Computed values

- Zr$_{2}$SSe$_{3}$ (P3m1, trigonal): PBE+D3(BJ) volume 24 Å³ per atom
- PdGe (Pmma, orthorhombic): r2SCAN meta-GGA density of states within about 0.2 eV of the Fermi energy 0.325 states/eV per atom
- ZrSi$_{3}$Ge$_{4}$ (Amm2, orthorhombic): DFT (PBE) (remark: doubtful) density of states within about 0.2 eV of the Fermi energy 0.163 states/eV per atom
- CdSn2O3 (P4/nmm): rev-vdW-DF2 density of states within about 0.4 eV of the Fermi energy 0.207 states/eV per atom